Simulation summary

compound & system & method & remark & result \\
\hline
hexagonal La$_{2}$O$_{3}$(0001) hydroxylated to 10.0 OH groups/nm² & surface O atom (bonded to 2 La, and to W of the adsorbate; 0.2 Å above the adsorbate-free surface's top heavy atom) beside the adsorbed product of the step O-H* + WF6 → O-WF5* + HF, areal coverage of 0.83 per square nanometer & r²SCAN on r²SCAN+rVV10 geometries & one of several forms of this termination; the surface is metastable, as it has a lower form; the product may have lower forms; a little less sure, as it converged slowly & Bader charge of O (with the core hole, counting its charge) -0.68 e \\
monoclinic HfO$_{2}$ & Al incorporated on the Hf sublattice complexed with Y incorporated on the Hf sublattice (Al$_{Hf}$–Y$_{Hf}$), defect charge of -2 & r²SCAN & - & Bader charge of O (one atom 0.8 Å from the defect's centre) -1.45 e; Bader charge of O (one atom 2.2 Å from the defect's centre) -1.38 e; Bader charge of O (one atom 2.3 Å from the defect's centre) -1.40 e; Bader charge of O (one atom 2.5 Å from the defect's centre) -1.37 e; Bader charge of Hf (one atom 2.8 Å from the defect's centre) 2.62 e; Bader charge of Hf (one atom 3.0 Å from the defect's centre) 2.64 e \\
Al$_{2}$O$_{3}$ (amorphous, 7.2 surface OH per nm²) & surface O atom (bonded to 3 Al, and to Ti of the adsorbate; 1.8 Å below the adsorbate-free surface's top heavy atom) beside intact adsorbed Ti(OiPr)4, areal coverage of 0.45 per square nanometer & r²SCAN on r²SCAN+rVV10 geometries & one small patch, and a learned potential made the glass; the surface is metastable, as it has a lower form; a bond of the surface opens & Bader charge of O (ground state) -1.62 e; Bader charge of O (with the core hole, counting its charge) -0.94 e \\